First-principles data

## ilmenite CdSnO3 in R-3, Ca substituting for Sn, 1 in 8
TASK results
theoretical largest gap near EF: 2.538 eV
theoretical electronic gap between occupied and empty levels: 0.000 eV
lab value: undoped CdSnO3 (ilmenite, R-3): band gap = 3.07 eV